DFT results

Q: What does GLLB-SC give for ordered Cd0.75Hg0.25Se0.125S0.125Te0.75 (space group R3m, No. 160)?
A: The electron effective mass is 0.07 mₑ.

Q: What does DFT (LDA) give for the Ge2SiC (11-20) surface (space group R3m, No. 160) (3.5 Å film)?
A: The valence band maximum below the vacuum level is 5.04 eV.

Task: estimate the DFT-PBE result for SnHfS3Se (space group P3m1, No. 156).
Answer: theoretical largest spacing between adjacent energy levels near the Fermi level 0.581 eV and theoretical electronic gap between occupied and empty levels 0.581 eV

Q: What does DFT-PBE give for As_Ge in ordered TaWGe0.5Si3.5 (space group Cm, No. 8) (1 in 4)?
A: The mean density of states in a window of roughly ±0.4 eV centred on EF is 0.233 states/eV per atom.

Task: estimate the HSE06@PBE result for the Lu2Si3N4O3 (100) surface (space group P-42_1m, No. 113) (11.4 Å film).
Answer: valence band maximum below the vacuum level 5.59 eV

Task: estimate the DFT-PBEsol result for BAl3N4 (space group P-43m).
Answer: unit-cell parameter a 4.195 Å, density ρ 3.325 g/cc, mean NN distance 1.735 Å and B–neighbour distance averaged over the 4 closest atoms 1.649 Å

Q: What does DFT-PBEsol give for H_i^{0} in zinc telluride (ZnTe) (space group I-4m2, No. 119) (under +1.6% of biaxial strain in the (001) plane, 32-atom cell, Te-rich)?
A: The defect formation enthalpy ΔHf is 1.86 eV.

Q: What does DFT-PBEsol give for Ge_Ga in intermetallic GaAl2 (space group P-3m1, No. 164) (1 in 9) (remark: doubtful)?
A: The substitution energy is 0.11 eV.

Task: estimate the AM05 result for V_In^{0} in bismuth indium oxide (BiInO3) (space group R32, No. 155) (30-atom cell, from the pure elements) (remark: doubtful: it includes the strain energy of another functional's geometry).
Answer: defect formation enthalpy ΔHf 4.63 eV

Q: What does DFT-PBEsol give for the NiAs-type MoN (10-10) surface (5.0 Å film)?
A: The mean density of states in a window of roughly ±0.2 eV centred on EF is 0.564 states/eV per atom.

Q: What does r²SCAN+rVV10 give for As substituting for Se (site 1 of 3) in Sn2Ge2SSe3 (space group Pm) (8.33% As)?
A: The unit-cell parameter a is 4.574 Å, the b-axis length is 3.860 Å, the lattice constant c is 11.13 Å, the average nearest-neighbor distance at the 3-coordinate dopant site is 2.638 Å and the change in cell volume per atom is -1.566 %.

Task: estimate the HSE03 result for chromium vanadium oxide (CrVO3) (space group R3c, No. 161) (remark: not the ground state).
Answer: highest spin moment of any atom 2.967 Bohr magnetons

Q: What does vdW-DF-cx give for Mn substituting for Li in LiOH (space group P4/nmm) (1 in 16) (remark: doubtful: it includes the strain energy of another functional's geometry)?
A: The substitution energy is 3.98 eV.

Q: What does DFT-PBE give for C7Si (space group P3m1, No. 156)?
A: The theoretical band gap is 0.98 eV.

Q: What does DFT-r2SCAN give for Cl substituting for F in Rb2SiF6 (space group Fm-3m) (1 in 24)?
A: The change in cell volume per atom is 3.385 %.

Q: What does MACE-MPA-0+D3(BJ) (machine-learned potential) give for scandium indium copper oxide (ScIn2Cu3O6) (space group C2/m, No. 12)?
A: The volume per atom is 13.7 Å³ per atom.